Calculated properties

formula; space group; case; theory; remark; energy of substitution [eV]
InGa4BAs6; P-4m2; Sn substituting for In, 1 in 4; r2SCAN+rVV10; -; 1.1
Mg5Zn3; P63/mcm; Al substituting for Zn, 1 in 12; PBEsol; -; 0.3
Mg2YCu2Ge2; R-3m; Si substituting for Ge, 1 in 14; PET-MAD-S 1.6 (machine-learned potential); -; 0.1
Ga4AlP3Sb2; Cm; Pb substituting for Ga (site 2 of 4), 1 in 12; PBEsol; -; 1.7
Ga4In2As3Sb3; #157; silicon on the arsenic site, 1 out of 9; r2SCAN+SOC; doubtful: it includes the strain energy of another functional's geometry; 1.3
Ta2GaC MAX phase; P63/mmc; W substituting for Ta, 1 in 16; HSE06; -; 1.4
wurtzite GaN; P63mc; As substituting for Ga, 1 in 18; LDA; doubtful: it includes the strain energy of another functional's geometry; 4.1
AlGa3N3P; #160; carbon on the nitrogen site, 1 out of 12; PBEsol; doubtful; 3.0